Simulation summary

Within harmonic transition-state theory on RPBE//rev-vdW-DF2, the elementary step Ti(C2H5)Br3(ads) + H(ads) → TiBr3(ads) + C2H6(ads) on the Al-terminated (110) surface of Al3Ti is found to have a log10 of the forward reaction rate per site in s⁻¹ at unit coverages and 200 °C of 7.5, a log10 of the forward reaction rate per site in s⁻¹ at unit coverages and 300 °C of 8.6 and a log10 of the forward reaction rate per site in s⁻¹ at unit coverages and 400 °C of 9.4.
Ga-Lu co-doped wurtzite AlN with 12.5% Ga and 12.5% Lu on the cation sites (fully relaxed, single Al36Ga6Lu6N48 SQS) was studied in PBEsol (remark: the same calculation in r2SCAN+rVV10 missed its lab check), where its high-frequency dielectric constant perpendicular to the c axis equals 5.09 and its out-of-plane optical dielectric constant (parallel to c) equals 5.29.